Computed values

compound  symmetry  system  method  remark  result  experimental value
wurtzite GaN  P63mc  Sn on Ga's site  DFT-r2SCAN  -  net atomic charge of Sn from Bader analysis, defect charge state +1 2.08 e  -
tungsten disilicide (WSi₂)  I4/mmm, #139  (110) surface plane, axes: 3.2 × 3.2 × 7.9 Å  rev-vdW-DF2  not checked against measurements  workfunction 4.55 eV  WSi2 (I4/mmm): work function 4.7 eV (300 K)
decomposition of surface-bound CH₃NH to surface-bound CH₃N and hydrogen adatom on Mo(110)  -  -  harmonic transition-state theory on RPBE//rev-vdW-DF2  -  log₁₀ of the forward rate constant kf (s⁻¹) at 200 °C 10.2; log₁₀ of the forward rate constant kf (s⁻¹) at 300 °C 10.7; log₁₀ of the forward rate constant kf (s⁻¹) at 400 °C 11.1; lg(k_rev/s⁻¹) at 300 °C, site-normalised, unit coverages 0.9  -
product complex of the gas-phase protolysis CoCp2 + N2H4 → Co(NH2NH)Cp + CpH  -  doublet  ωB97M-V//ωB97X-D3(BJ)  not checked against measurements  H − H(separated reactants) at 298 K 73.9 kJ/mol  -